Calculated properties

Within harmonic transition-state theory on rev-vdW-DF2, the reaction Sc(Me-amd)Cp2* → Sc(CH3NC(CH3)NCH2)Cp2* + H* on Al/Sc-terminated Al3Sc(111) precovered with 3.4 C2H5 per nm² (2.03 nm² cell, Me-amd: N,N'-dimethylacetamidinate) (remark: this method missed its lab check on clean surfaces' barriers; may be too fast, as any rise to the separated fragments isn't counted) is found to have a lg(k_fwd/s⁻¹) at 200 °C of 0.2, a lg(k_fwd/s⁻¹) at 300 °C of 2.3, a lg(k_fwd/s⁻¹) at 400 °C of 3.9 and a log10 of the reactive uptake coefficient at 300 °C, excluding site blocking by the layer of -10.3.
the protonolysis reaction Nb(OH)Cl₄(g) + H₂O(g) → Nb(OH)₂Cl₃(g) + HCl(g) was studied in ωB97X-D3(BJ), where its molar reaction entropy ΔrS at T = 298 K and p = 1 bar equals -14.3 J/(mol K) and its zero-point energy correction to the reaction enthalpy equals -4.4 kJ/mol.
a shorted ferroelectric capacitor with P4mm PbZr₀.₅Ti₀.₅O₃(001) meeting the terminal Rh plane of RhAl(001) at both interfaces (16 cation planes thick, ending in (Zr,Ti)O2 below and PbO above, ordered alloy, CsCl-type RhAl strained to fit the film, abrupt single-domain model, polarized away from the top interface) was studied in LDA on r²SCAN+rVV10 geometries (remark: the same calculation in HSE06 missed its lab check; the electrode is strained by up to 5.2%; a band edge is near the Fermi level in r2SCAN+rVV10, so carriers may spill into the film), where its electron barrier Φe at the interface with negative bound polarization charge equals 1.34 eV, its electron barrier height for polarization directed toward the interface equals -0.15 eV, its hole barrier Φh at the interface with negative bound polarization charge equals 1.02 eV and its hole SBH at the interface on the head side of the polarization vector equals 2.51 eV.
Within DFT-r2SCAN, an O atom (bonded to 3 Ga; 3.66 Å from the defect) at an O vacancy (charge 0; the missing O was bonded to 3 Ga; nearest metals Ga at 2.1 Å, Ga at 2.1 Å, Ga at 2.3 Å, Ga at 3.0 Å and Ga at 3.2 Å) in a-Ga₂O₃ (remark: such values missed their lab check; a learned potential made the glass) is found to have a C_Q (e²qQ/h) of ¹⁷O of 5.60 MHz and an electric field gradient asymmetry parameter of 0.44.
Within DFT-r2SCAN, an In atom (bonded to 5 O; to 6 O without the defect; 2.34 Å from the defect) at an O vacancy (charge 0; the missing O was bonded to 2 In, 1 Ga and 1 Zn; nearest metals In at 2.3 Å, In at 2.4 Å, Zn at 2.5 Å, Ga at 3.0 Å and Zn at 3.2 Å) in a-InGaZnO (In:Ga:Zn = 2:1:3) (remark: such values missed their lab check, which had only other elements; a learned potential made the glass) is found to have a C_Q(¹¹⁵In) of -252 MHz and an electric field gradient asymmetry parameter of 0.81.
Within rev-vdW-DF2, an ordered monolayer of the thiol C6HF5S (R-SH → RS* + ½ H2, R = pentafluorophenyl) on bare Mo(110) (remark: not checked against measurements; a small difference, which magnifies errors; at one density or more, a packing with broken molecules is lower, so the layer may not last) is found to have a reaction energy per additional molecule as coverage goes from 2.86 to 3.58 nm⁻² (negative if favourable) of -3.2 eV.
Within PBE0-D3(BJ)/SMD//B3LYP-D4 with no outer waters, the aqueous conversion of [WO2(H3SiO4)2(OH)]⁻ (distorted trigonal bipyramidal, singlet, ligand bound by 2 O, protonated at O ×6) to [WO2(H2SiO4)(H3SiO4)(H2O)]⁻ (octahedral, singlet, ligand bound by 3 O, protonated at O ×5) (balanced by liquid water; ligand, in any protonation state: silicate) (remark: not checked against measurements) is found to have a standard Gibbs free energy change at 25 °C of 15.5 kJ/mol.
Within HISS + one-dimensional multiphonon theory with HSE06 coupling, a substitutional sodium impurity at the gallium site in zinc-blende GaAs in F4̄3m (net spin 1 μB at charge -1 and 0 μB at charge -2) (remark: from an extrapolated curve; such values missed their lab check badly, and real capture can be far faster) is found to have a hole capture cross-section σp at room temperature via direct multiphonon emission, defect charge q = -2 before capture of 7.5e-15 cm².
Within HSE06 on r²SCAN geometries, an O atom (bonded to 3 In and 1 Ga; 3.99 Å from the defect) at an O vacancy (charge 0; the missing O was bonded to 2 In and 2 Zn; nearest metals Zn at 1.5 Å, In at 1.9 Å, In at 2.0 Å, Zn at 2.9 Å and Zn at 3.5 Å) in a-InGaZnO (In:Ga:Zn = 5:1:3) (remark: such values missed their lab check; a learned potential made the glass; the structure isn't a minimum in HSE06) is found to have a C_Q (e²qQ/h) of ¹⁷O of 2.89 MHz.
Within rev-vdW-DF2, the band of the torsion of OH bonded to Hf (one mode per cell) at the reacting site before the step Hf-O-H* + TiCl4 → Hf-O-TiCl3* + HCl (earlier: HfCl4 binds at O-H and loses Cl as HCl, then H2O replaces the grafted group's Cl with OH, releasing HCl (three times)) on α-cristobalite SiO₂(101) slab bearing 4.9 single silanols (≡Si-OH) per square nanometer of surface (1.6 nm² cell) (remark: not checked against measurements; less sure, as it couples to atoms that were held) is found to have an IR intensity per cell with the field normal to the surface of 17 km/mol.
Within DD-r²SCAN, a defect pair of a vacancy on the nitrogen sublattice and a substitutional germanium impurity at the gallium site in hexagonal GaN (net spin 0 μB at charge +2 and 1 μB at charge +1, in a metastable form at charge +1) (remark: the pair isn't bound at some charges; such values missed their lab check) is found to have an E(q = +2, Req of q = +1) − E(q = +2, Req of q = +2) of 0.78 eV, a dimensionless Huang–Rhys coupling constant S for the defect relaxing in charge state +2 from its charge +1 geometry of 35, an effective phonon energy at charge +2, +2/+1 configuration coordinate of 19 meV, an E(q = +1, Req of q = +2) − E(q = +1, Req of q = +1) of 0.82 eV, a dimensionless Huang–Rhys coupling constant S for the defect relaxing in charge state +1 from its charge +2 geometry of 34 and an effective phonon energy at charge +1, +2/+1 configuration coordinate of 21 meV.
One Cl2 molecule in amorphous organosilicate dielectric (SiCOH) containing one -CH3 group per silicon atom (simulated as Si₂₂C₂₂O₃₃H₆₆) (at one cell's bottleneck, centred 1.33 Å from the nearest atom of the undisturbed glass, closest contact Cl to H 2.53 Å, at the transition state) was studied in r²SCAN+rVV10 (remark: the glass is a bond-switching model; for the intact gas, which may also react with the glass; a lower path may be missing), where its guest harm. vib. freq. (highest, glass fixed) equals 530 1/cm, its 2nd highest guest harmonic frequency in the frozen-host approximation equals 180 1/cm, its 3rd highest harmonic normal-mode frequency of the gas species with the glass network fixed equals 120 1/cm, its 4th highest guest harmonic frequency in the frozen-host approximation equals 110 1/cm and its 5th highest guest harmonic frequency in the frozen-host approximation equals 80 1/cm.